Simulation summary

La2Ti3O9 (I23) | DFT (r2SCAN) | mean Bader charge (La) 2.22 e | mean Bader charge (Ti) 2.32 e | mean Bader charge (O) -1.27 e